compound	space group	system	method	remark	result
Al2Sc2InYN6	Cm	-	MACE-MPA-0 (machine-learned potential)	-	Voigt–Reuss–Hill shear modulus 105.0 GPa; Young's modulus (Voigt–Reuss–Hill average) 263.7 GPa; maximum phonon frequency at Γ (simulation cell) 612.4 cm^-1; ΔH_mix relative to YScAlN3 (C2/m) and InScAlN3 (C2/m) 2.625 meV/atom; νH 0.255; aggregate compressional wave velocity VP 7.787 km s⁻¹
SrCaLa2Pd4As4	C2/m	-	PET-OMat-S (machine-learned potential)	-	Voigt–Reuss–Hill shear modulus 26.52 GPa; Young's modulus (Voigt–Reuss–Hill average) 71.03 GPa; maximum phonon frequency at Γ (simulation cell) 213.7 cm^-1; ΔH_mix relative to SrLaPd2As2 (P-3m1) and CaLaPd2As2 (P-3m1) 4.312 meV/atom; νH 0.339; aggregate compressional wave velocity VP 3.999 km s⁻¹
Ti2CAs	R3m	-	SevenNet-0 (machine-learned potential)	-	Voigt–Reuss–Hill shear modulus 56.44 GPa; Young's modulus (Voigt–Reuss–Hill average) 151.0 GPa; structural energy difference relative to the P63/mmc form 11.74 meV/atom; νH 0.338; aggregate compressional wave velocity VP 6.406 km s⁻¹; shear sound speed (polycrystalline) 3.171 km s⁻¹
Fe2SrC2	I4/mmm	-	MACE-MPA-0 (machine-learned potential)	-	Voigt–Reuss–Hill shear modulus 60.16 GPa; Young's modulus (Voigt–Reuss–Hill average) 155.9 GPa; elastic stiffness constant C11 276.0 GPa; elastic stiffness constant C12 64.81 GPa; elastic stiffness constant C13 68.15 GPa; elastic stiffness constant C33 203.0 GPa
NaInTe2	R-3m	-	PBEsol	-	Voigt–Reuss–Hill shear modulus 17.65 GPa; Young's modulus (Voigt–Reuss–Hill average) 44.71 GPa; elastic stiffness constant C11 62.98 GPa; elastic stiffness constant C12 24.20 GPa; elastic stiffness constant C13 18.13 GPa; elastic stiffness constant C33 45.87 GPa
GaAlFe	Fdd2	-	SOGGA	-	Voigt–Reuss–Hill shear modulus 92.79 GPa; Young's modulus (Voigt–Reuss–Hill average) 234.2 GPa; maximum phonon frequency at Γ (simulation cell) 419.7 cm^-1; ΔH_mix relative to FeAl2 (Fddd) and FeGa2 (Fddd) -26.02 meV/atom; νH 0.262; aggregate compressional wave velocity VP 6.514 km s⁻¹
L12 PdNi3	-	-	MACE-MPA-0 (machine-learned potential)	-	Voigt–Reuss–Hill shear modulus 88.56 GPa; Young's modulus (Voigt–Reuss–Hill average) 230.5 GPa; elastic stiffness constant C11 266.4 GPa; elastic stiffness constant C12 157.0 GPa; elastic stiffness constant C44 122.3 GPa; νH 0.301
NbTa2ZrSi2	Cm	-	MACE-MPA-0 (machine-learned potential)	-	Voigt–Reuss–Hill shear modulus 101.1 GPa; Young's modulus (Voigt–Reuss–Hill average) 259.9 GPa; νH 0.286; aggregate compressional wave velocity VP 5.857 km s⁻¹; shear sound speed (polycrystalline) 3.209 km s⁻¹; θD from elastic constants 414.4 K
AlInBSb3	Cm	-	r2SCAN	-	Voigt–Reuss–Hill shear modulus 36.21 GPa; Young's modulus (Voigt–Reuss–Hill average) 90.49 GPa; νH 0.250; empirically estimated Vickers hardness 5.467 GPa; aggregate compressional wave velocity VP 4.519 km s⁻¹; shear sound speed (polycrystalline) 2.610 km s⁻¹
Lu2O2Te	P-3m1	-	PBEsol	-	Voigt–Reuss–Hill shear modulus 66.19 GPa; Young's modulus (Voigt–Reuss–Hill average) 166.1 GPa; elastic stiffness constant C11 188.1 GPa; elastic stiffness constant C12 75.03 GPa; elastic stiffness constant C13 69.74 GPa
AlIn3As2Sb2	Fmm2	-	r2SCAN	-	Voigt–Reuss–Hill shear modulus 27.90 GPa; Young's modulus (Voigt–Reuss–Hill average) 71.26 GPa; νH 0.277; empirically estimated Vickers hardness 4.213 GPa; aggregate compressional wave velocity VP 4.148 km s⁻¹
Ga4ReMn3Si4	I4mm	-	PET-OMat-S (machine-learned potential)	-	Voigt–Reuss–Hill shear modulus 108.7 GPa; Young's modulus (Voigt–Reuss–Hill average) 268.6 GPa; maximum phonon frequency at Γ (simulation cell) 445.1 cm^-1; ΔH_mix relative to ReGaSi (P4/nmm) and MnGaSi (P4/nmm) 16.94 meV/atom; νH 0.236; aggregate compressional wave velocity VP 6.284 km s⁻¹
TlClBr2	P1	-	PET-MAD-S 1.6+D3(BJ) (machine-learned potential)	-	Voigt–Reuss–Hill shear modulus 5.41 GPa; Young's modulus (Voigt–Reuss–Hill average) 14.30 GPa; νH 0.320
Sm3YO4Br4	I4mm	-	SevenNet-0 (machine-learned potential)	doubtful: it relaxed to a cell whose proportions differ from the given one's by over 8%	Voigt–Reuss–Hill shear modulus 15.09 GPa; Young's modulus (Voigt–Reuss–Hill average) 37.23 GPa; maximum phonon frequency at Γ (simulation cell) 540.9 cm^-1; νH 0.234
ordered InSe0.75S0.25	Pm	-	SevenNet-0+D3(BJ) (machine-learned potential)	-	Voigt–Reuss–Hill shear modulus 11.99 GPa; Young's modulus (Voigt–Reuss–Hill average) 32.23 GPa; maximum phonon frequency at Γ (simulation cell) 259.9 cm^-1; ΔH_mix relative to InS (R-3m) and InSe (R-3m) 4.552 meV/atom; νH 0.344
ordered Hg0.4Mg0.6S	R3m	-	PET-OMat-S (machine-learned potential)	-	Voigt–Reuss–Hill shear modulus 18.08 GPa; Young's modulus (Voigt–Reuss–Hill average) 48.70 GPa; elastic stiffness constant C11 79.51 GPa; elastic stiffness constant C12 45.16 GPa; elastic stiffness constant C13 35.90 GPa; elastic stiffness constant C33 83.87 GPa
ZnNb2Sc	P4/mmm	-	PET-OMat-S (machine-learned potential)	doubtful: the cell is unstable against strain in DFT	Voigt–Reuss–Hill shear modulus 34.82 GPa; Young's modulus (Voigt–Reuss–Hill average) 94.96 GPa; elastic stiffness constant C11 146.0 GPa; elastic stiffness constant C12 134.9 GPa; elastic stiffness constant C13 83.94 GPa; elastic stiffness constant C33 154.1 GPa
Au2CaBaP2	P-3m1	-	PET-OMAD-S (machine-learned potential)	-	Voigt–Reuss–Hill shear modulus 38.94 GPa; Young's modulus (Voigt–Reuss–Hill average) 98.20 GPa; elastic stiffness constant C11 152.0 GPa; elastic stiffness constant C12 53.69 GPa; elastic stiffness constant C13 37.32 GPa; elastic stiffness constant C33 85.87 GPa
Mo7Ta	I4/mmm	-	PET-OMat-S (machine-learned potential)	-	Voigt–Reuss–Hill shear modulus 104.6 GPa; Young's modulus (Voigt–Reuss–Hill average) 274.3 GPa; elastic stiffness constant C11 375.1 GPa; elastic stiffness constant C12 199.0 GPa; elastic stiffness constant C13 152.5 GPa; elastic stiffness constant C33 419.6 GPa
Pd4RuCo3Si4	I-42m	-	PET-OMat-S (machine-learned potential)	-	Voigt–Reuss–Hill shear modulus 49.63 GPa; Young's modulus (Voigt–Reuss–Hill average) 136.1 GPa; maximum phonon frequency at Γ (simulation cell) 416.5 cm^-1; νH 0.371; aggregate compressional wave velocity VP 5.361 km s⁻¹; shear sound speed (polycrystalline) 2.424 km s⁻¹
MoZr2TaP4	Pmm2	-	PET-OMat-S (machine-learned potential)	-	Voigt–Reuss–Hill shear modulus 83.31 GPa; Young's modulus (Voigt–Reuss–Hill average) 211.6 GPa; νH 0.270; aggregate compressional wave velocity VP 6.072 km s⁻¹; shear sound speed (polycrystalline) 3.410 km s⁻¹; θD from elastic constants 440.2 K
BeRbK3Sb2	R3m	-	SevenNet-l3i5+D3(BJ) (machine-learned potential)	-	Voigt–Reuss–Hill shear modulus 3.86 GPa; Young's modulus (Voigt–Reuss–Hill average) 10.58 GPa; elastic stiffness constant C11 22.42 GPa; elastic stiffness constant C12 10.03 GPa; elastic stiffness constant C13 7.33 GPa; elastic stiffness constant C33 28.09 GPa
AlRhF6	R-3	-	r2SCAN	-	Voigt–Reuss–Hill shear modulus 50.99 GPa; Young's modulus (Voigt–Reuss–Hill average) 117.9 GPa; maximum phonon frequency at Γ (simulation cell) 662.4 cm^-1; ΔH_mix relative to RhF3 (R-3c) and AlF3 (R-3c) 41.18 meV/atom; νH 0.156; aggregate compressional wave velocity VP 5.235 km s⁻¹
Mg2CaSb2	P-3m1	under 2 GPa	PET-OMAD-S (machine-learned potential)	-	Voigt–Reuss–Hill shear modulus 29.22 GPa; Young's modulus (Voigt–Reuss–Hill average) 73.04 GPa; elastic stiffness constant C11 91.40 GPa; elastic stiffness constant C12 35.36 GPa; elastic stiffness constant C13 28.69 GPa; elastic stiffness constant C33 73.81 GPa
NiIrTa	P6_3/mmc	-	PET-OMat-S (machine-learned potential)	-	Voigt–Reuss–Hill shear modulus 83.17 GPa; Young's modulus (Voigt–Reuss–Hill average) 225.7 GPa; elastic stiffness constant C11 403.3 GPa; elastic stiffness constant C12 280.0 GPa; elastic stiffness constant C13 124.7 GPa; elastic stiffness constant C33 504.2 GPa
W2Ti2CN	Imm2	-	MACE-MPA-0 (machine-learned potential)	doubtful: it relaxed to a cell whose proportions differ from the given one's by over 8%	Voigt–Reuss–Hill shear modulus 86.88 GPa; Young's modulus (Voigt–Reuss–Hill average) 231.5 GPa; νH 0.332; aggregate compressional wave velocity VP 5.684 km s⁻¹; shear sound speed (polycrystalline) 2.848 km s⁻¹; θD from elastic constants 408.2 K
Zn6CuZr2	P6/mmm	-	PET-OMAD-S (machine-learned potential)	-	Voigt–Reuss–Hill shear modulus 39.73 GPa; Young's modulus (Voigt–Reuss–Hill average) 105.2 GPa; elastic stiffness constant C11 175.7 GPa; elastic stiffness constant C12 81.42 GPa; elastic stiffness constant C13 64.85 GPa; elastic stiffness constant C33 134.2 GPa
Ga4Ca5SrAs8	C2	-	PET-MAD-S 1.6 (machine-learned potential)	-	Voigt–Reuss–Hill shear modulus 28.24 GPa; Young's modulus (Voigt–Reuss–Hill average) 71.10 GPa; maximum phonon frequency at Γ (simulation cell) 256.9 cm^-1; ΔH_mix relative to Ca3Ga2As4 (C2/c) and Sr3Ga2As4 (C2/c) 14.50 meV/atom; νH 0.259; aggregate compressional wave velocity VP 4.473 km s⁻¹
Fe2Mn4GeSi	P-4m2	-	PET-OMat-S (machine-learned potential)	-	Voigt–Reuss–Hill shear modulus 119.8 GPa; Young's modulus (Voigt–Reuss–Hill average) 304.3 GPa; elastic stiffness constant C11 397.3 GPa; elastic stiffness constant C12 107.3 GPa; elastic stiffness constant C13 160.9 GPa; elastic stiffness constant C33 334.6 GPa
SrS2	Immm	-	PBEsol	-	Voigt–Reuss–Hill shear modulus 12.77 GPa; Young's modulus (Voigt–Reuss–Hill average) 34.93 GPa; νH 0.368; aggregate compressional wave velocity VP 4.322 km s⁻¹; shear sound speed (polycrystalline) 1.974 km s⁻¹
GaIn3TeSe2S	Cm	-	HSE06+D3(BJ)	-	Voigt–Reuss–Hill shear modulus 17.64 GPa; Young's modulus (Voigt–Reuss–Hill average) 44.43 GPa; maximum phonon frequency at Γ (simulation cell) 291.0 cm^-1; ΔH_mix relative to In4TeSe2S (Cm) and Ga4TeSe2S (Cm) 30.29 meV/atom; νH 0.259
Ta2BaSe6	P-31m	-	SevenNet-l3i5 (machine-learned potential)	-	Voigt–Reuss–Hill shear modulus 8.21 GPa; Young's modulus (Voigt–Reuss–Hill average) 22.76 GPa; elastic stiffness constant C11 58.71 GPa; elastic stiffness constant C12 37.50 GPa; elastic stiffness constant C13 24.28 GPa; elastic stiffness constant C33 33.25 GPa